BiGdTe [P4/nmm, no. 129] was studied in r2SCAN, where its theoretical density equals 8.99 g/cm^3, its energy above the lowest-energy combination of other phases equals -27 meV per atom, its cohesive energy of the solid equals 4.05 eV per atom and its density of states at the Fermi level equals 0.11 per eV per atom. Within r2SCAN, NdMnNiGe2 [P4/nmm] is found to have a theoretical density of 7.50 g/cm^3, an energy above the lowest-energy combination of other phases of -14 meV per atom and a density of states at the Fermi level of 0.38 per eV per atom. gamma′-Co₃Ti was studied in PBEsol, where its theoretical density equals 8.50 g/cm^3 and its density of states at the Fermi level equals 1.28 per eV per atom. Measurements on I2Pb (P-3m1) find a cohesive energy of 1.97 eV per atom. Measurements on I2Pb (hexagonal, layered, P-3m1) find a density of 6.2 g/cm³. Within PBE, I₂Pb [Cmmm, no. 65] is found to have a theoretical density of 5.28 g/cm^3, an energy above the lowest-energy combination of other phases of 84 meV per atom and a cohesive energy of the solid of 2.45 eV per atom. Within r2SCAN, Sr3MoO6 [P-1] is found to have a theoretical density of 5.14 g/cm^3, an energy above the lowest-energy combination of other phases of 31 meV per atom and a cohesive energy of the solid of 5.65 eV per atom. Experimentally, Cl4MnNa2 (Pbam) has a density of 2.53 g/cm³ (Sr2PbO4 type, single crystal, flotation in toluene). Within r2SCAN, Cl₄MnNa₂ [Pbam, no. 55] is found to have a theoretical density of 2.56 g/cm^3, an energy above the lowest-energy combination of other phases of 6 meV per atom and a cohesive energy of the solid of 3.40 eV per atom. In the lab, AlF6Na3 (α, cryolite, P21/c) shows a density of 2.97 g/cm³. Within r2SCAN, AlF₆Na₃ [R3, no. 146] is found to have a theoretical density of 2.93 g/cm^3, an energy above the lowest-energy combination of other phases of 14 meV per atom and a cohesive energy of the solid of 4.60 eV per atom. Within r2SCAN+rVV10, NaCo2InS4 [P-3m1] is found to have a theoretical density of 4.11 g/cm^3, an energy above the lowest-energy combination of other phases of 46 meV per atom and a cohesive energy of the solid of 4.02 eV per atom. Ba₂FRaS₄Sc [I4/mcm, no. 140] was studied in r2SCAN, where its theoretical density equals 4.61 g/cm^3 and its cohesive energy of the solid equals 5.03 eV per atom. Within r2SCAN+rVV10, Au₂Br₆Re [P1̄, no. 2] is found to have a theoretical density of 6.92 g/cm^3, an energy above the lowest-energy combination of other phases of 68 meV per atom and a cohesive energy of the solid of 2.93 eV per atom. Within r2SCAN, Na6Ru3O10 [C2] is found to have a theoretical density of 4.47 g/cm^3, an energy above the lowest-energy combination of other phases of 36 meV per atom and a cohesive energy of the solid of 4.33 eV per atom. Within PBE, ZrH3 [Fm-3m] is found to have a theoretical density of 5.52 g/cm^3, a cohesive energy of the solid of 3.50 eV per atom and a density of states at the Fermi level of 0.41 per eV per atom.